A Pb_Ti center (next to 3 C) in C1 Ga2 N1 Ti4 in P3̄m1 (1 of 16 replaced) was studied in HSEsol, where its density of states within about 0.4 eV of the Fermi energy equals 0.302 states/eV per atom.
CrW5B8 in C2 was studied in r2SCAN meta-GGA, where its density of states within about 0.4 eV of the Fermi energy equals 0.366 states/eV per atom, its spin polarisation of the electronic states near the Fermi level equals 7.81 % and its highest spin magnetic moment among all atomic sites equals 2.033 μ_B.
Within r2SCAN meta-GGA, Cr3N2 in R-3c is found to have a density of states within about 0.4 eV of the Fermi energy of 0.978 states/eV per atom.
Within r2SCAN meta-GGA, C1 Hf1 S1 Zr1 in R3m is found to have a density of states within about 0.4 eV of the Fermi energy of 0.165 states/eV per atom.
Lu substituting for Sc (site 1 of 3) in MgSc5 in P-6m2 (1 in 20) was studied in BEEF-vdW, where its density of states within about 0.4 eV of the Fermi energy equals 1.695 states/eV per atom.
Within r2SCAN meta-GGA, a Mn_Mo center in C4 Hf1 Mo1 Zr2 in R3m (1 of 4 replaced) is found to have a density of states within about 0.4 eV of the Fermi energy of 0.246 states/eV per atom, a spin polarisation of the electronic states near the Fermi level of 2.34 %, a total spin moment per cell of 2.783 μ_B and a highest spin magnetic moment among all atomic sites of 2.914 μ_B.
A v_Al× center (site 1 of 5) in Al7 Ba2 Mg1 in P4̄m2 (30 atoms per supercell) was studied in r2SCAN-L, where its density of states within about 0.4 eV of the Fermi energy equals 0.400 states/eV per atom.
Within r2SCAN meta-GGA, Ba3 Ge2 Pt8 Sb6 Sr1 in Fmm2 is found to have a density of states within about 0.4 eV of the Fermi energy of 0.462 states/eV per atom.
A v_La× center in La3 O1 Sc1 in Pm3̄m (35 atoms per supercell) was studied in DFT (PBEsol), where its density of states within about 0.4 eV of the Fermi energy equals 1.064 states/eV per atom.
Cu1 Si1 Y1 in Pmmm was studied in r2SCAN meta-GGA, where its density of states within about 0.4 eV of the Fermi energy equals 0.425 states/eV per atom.
A Ge_In center in antiperovskite Sc₃InN (1 of 7 replaced) was studied in HSE06 hybrid DFT, where its density of states within about 0.4 eV of the Fermi energy equals 0.402 states/eV per atom.
Within WC, an Ag_Zn center (next to 1 Ca, 1 Pd and 12 Zn) in Ca1 Pd1 Zn11 in P1̄ (1 of 22 replaced) is found to have a density of states within about 0.4 eV of the Fermi energy of 0.328 states/eV per atom.
Within HSE06 hybrid DFT, Ta3V2N5 in P-6m2 is found to have a density of states within about 0.4 eV of the Fermi energy of 0.042 states/eV per atom.
Within HSE06 hybrid DFT, a Pd_Au× center (next to 5 Au and 5 Zr) in Au3 Pd1 Zr2 in P4mm (24 atoms per supercell) is found to have a density of states within about 0.4 eV of the Fermi energy of 0.290 states/eV per atom.
Within DFT-LDA, Ag3 Yb5 in Fmmm is found to have a density of states within about 0.4 eV of the Fermi energy of 0.571 states/eV per atom.
A Zn_Ga center in Al3 Ga2 Ru1 Sc3 in P31m (1 of 6 replaced) was studied in optB88-vdW, where its density of states within about 0.4 eV of the Fermi energy equals 0.613 states/eV per atom.
An Y_Nb center in Nb3 Te1 in Pm3̄n (1 of 24 replaced) was studied in HSEsol, where its density of states within about 0.4 eV of the Fermi energy equals 0.379 states/eV per atom.
Within DFT (PBEsol), a Ni_Ir center (next to 12 Ir) in Ga1 Ir7 in Fm3̄m (dopant: Ni, 14.3%) is found to have a density of states within about 0.4 eV of the Fermi energy of 1.186 states/eV per atom.
Within DFT (PBEsol), a v_Ti× center (6-fold site) in Si2 Ti3 in P4/mbm (30 atoms per supercell) is found to have a density of states within about 0.4 eV of the Fermi energy of 0.821 states/eV per atom.
Within HSEsol, Ag1 Al1 Y1 in P31m is found to have a density of states within about 0.4 eV of the Fermi energy of 0.468 states/eV per atom.
Ta7Cr in R-3m was studied in v2-sregTM, where its density of states within about 0.4 eV of the Fermi energy equals 1.248 states/eV per atom.
A Pb_Ga center in Ca1 Ga1 Si1 Zn2 in I4̄m2 (1 of 5 replaced) was studied in DFT (PBEsol), where its density of states within about 0.4 eV of the Fermi energy equals 0.261 states/eV per atom.
Hf3ZrBi2P2 in P3m1 was studied in DFT-LDA, where its density of states within about 0.4 eV of the Fermi energy equals 0.329 states/eV per atom.
Within LAK, Cu1 Ge1 Ni1 Si1 Sr2 in Pmm2 is found to have a density of states within about 0.4 eV of the Fermi energy of 0.543 states/eV per atom.